Computed values

Crystal, Symmetry, Case, Method, Remark, Result
NiCr₄InSe₈, No. 119, "As_Se defect (next to 3 Cr and 1 Ni), substitution level 1/16", PBEsol, doubtful, DOS near EF (about ±0.4 eV) 0.404 states/eV per atom; spin polarization around the Fermi energy 52.19 %; net spin magnetization integrated over the cell 20.91 μB; largest single-site spin moment (m_max) 2.843 μB
ordered PbCdS₁.₅Te₀.₅, No. 1, "neutral V_S defect (site 2 of 3), 32-atom host supercell, chemical potentials taken from the elemental phases", r2SCAN+rVV10, -, E_form 2.5 eV
Bi₂SbSe₃, No. 164, "neutral V_Bi defect (site 1 of 2), 36-atom host supercell", r2SCAN+D3(BJ), -, "avg. 1NN radial relaxation around the defect (+ outward, − inward) 0.121 Å; max. displacement of host atoms 0.274 Å"
SnCuPdSc, No. 216, "(110) surface, slab thickness = 4.5 Å", MVS, -, electron work function 3.9 eV